Calculations on Mo3 Ta4 (C2/m, #12) with MACE-MPA-0 (machine-learned potential) yield a volume of 17.0 Å³/atom.
Calculations on Au3 Pd1 Sr4 Zn4 (Pm, #6) with DFT (PBEsol) yield a volume of 22.5 Å³/atom.
With DFT (PBEsol), we obtain for Ga4 Ir2 Sc3 (C2/m, #12) a volume of 16.7 Å³/atom.
With DFT (PBEsol), we obtain for Co2 Ir4 Mo1 Ta1 (Pm, #6) a volume of 13.5 Å³/atom.
Calculations on Ag1 Cu1 Sb1 (P4/nmm, #129) with r2SCAN+SOC yield a volume of 18.8 Å³/atom.
Calculations on Mg3 O6 W1 (P2_1/c, #14) with DFT (PBEsol) yield a volume of 10.2 Å³/atom.
Calculations on C3 Co6 In1 Mg2 Ru3 (C2/m, #12) with PET-OMat-S (machine-learned potential) yield a volume of 11.8 Å³/atom.
With SevenNet-0 (machine-learned potential), we obtain for LaNiCuAl2 (P4/nmm) a volume of 18.2 Å³/atom.